Simulation summary

K₂Li₈TaNbO₁₀ (No. 1), +0.8% equibiaxial strain in (010) / optB88-vdW / hole effective mass (harmonic mean over directions): 2.274 mₑ
cubic STO / LDA (remark: doubtful) / hole effective mass (harmonic mean over directions): 1.155 mₑ
α-bismuth(III) oxide (No. 14), +3% biaxial strain in (010), no Poisson relaxation / r2SCAN / hole effective mass (harmonic mean over directions): 1.288 mₑ / elastic strain energy: 13.49 meV per atom / average in-plane stress (tensile positive): 4.341 GPa
Ga8P5As3 (Pm) / revPBE / hole effective mass (harmonic mean over directions): 0.152 mₑ